We ran OFR2 on Ga3Cu3TiHf2 in Amm2 (remark: doubtful: it includes the strain energy of another functional's geometry) and found that its mixing energy relative to HfCuGa and TiCuGa in the P-62m structure is 2.777 meV/atom.